Simulation summary

At the r²SCAN on r²SCAN+rVV10 geometries level, a C atom (in a molecule with no bond to the surface; bonded to 3 H and C; 0.5 Å below the adsorbate-free surface's top heavy atom) of intact adsorbed GaEt3 on a-SiO$_2$ (4.1 OH/nm²) (areal coverage of 0.69 per square nanometer) (remark: one small patch, and a learned potential made the glass; the surface is metastable, as it has a lower form) shows a ground-state Bader charge of C of 0.02 e, a Bader charge of C with the core hole (hole charge included) of -1.09 e and a number of electrons gained by the adsorbate on core-hole formation from Bader analysis, which overestimates the charge transfer of 0.07.